- the reaction Ir(MeCp)(cod)* → Ir(MeCp)* + cod* on Ir(111) precovered with 5.6 NH per nm², 1.61 nm² cell, cod: 1,5-cyclooctadiene: RPBE//rev-vdW-DF2 (remark: the layer has a lower arrangement that the search missed; the search may have missed a lower arrangement of the layer; the path may rise further; only an estimate, as no saddle converged) transition-state energy referenced to the vapour-phase reactant 2.88 eV
- decomposition of surface-bound N2H4 to surface-bound NH2NH and H on Mo(321) with 1.2 coadsorbed C6H6 per nm², 1.67 nm² of surface per periodic cell: optB88-vdW//rev-vdW-DF2 (remark: the same calculation in rev-vdW-DF2 missed its lab check on clean surfaces' barriers; any barrier to entering the layer is left out) transition-state energy referenced to the vapour-phase reactant -1.17 eV
- HCHO* → HCO* + H* on Ru(0001) with 1.9 nm⁻² of preadsorbed 1,3-cyclohexadiene, 1.59 nm² cell, chd: 1,3-cyclohexadiene: RPBE//rev-vdW-DF2 (remark: any barrier to entering the layer is left out) transition-state energy referenced to the vapour-phase reactant -0.46 eV
- *CH3OH → *CH2OH + *H on Rh(211) predosed with chlorine to 5.6 atoms nm⁻², 1.07 nm² of surface per periodic cell: optB88-vdW//rev-vdW-DF2 (remark: the same calculation in rev-vdW-DF2 missed its lab check on clean surfaces' barriers; the barrier may be too high, as the path starts above the reactants' lowest state; any barrier to entering the layer is left out) transition-state energy referenced to the vapour-phase reactant 0.07 eV
- reaction Si2H6* → 2 SiH3* on Ni/Si-terminated NiSi(111) precovered with 1.3 iPr-amd per nm², 1.54 nm² cell, iPr-amd: N,N'-diisopropylacetamidinate: RPBE//rev-vdW-DF2 (remark: any barrier to entering the layer is left out) transition-state energy referenced to the vapour-phase reactant 1.44 eV
- AlH(CH3)2(ads) → Al(CH3)2(ads) + H(ads) on Al3Ti(110) (Al termination, I precoverage 6.4 nm⁻²), 1.4 nm² of surface per periodic cell: r2SCAN+rVV10//rev-vdW-DF2 (remark: the same calculation in rev-vdW-DF2 missed its lab check on clean surfaces' barriers; the layer has a lower arrangement that the search missed; the barrier may be far too high, as the path may not begin at the reactant's lowest pose; counts from the reactant's rearranged layer; the top may be too high, as its layer is in a higher form than the reactant's; any barrier to entering the layer is left out) transition-state energy referenced to the vapour-phase reactant -0.83 eV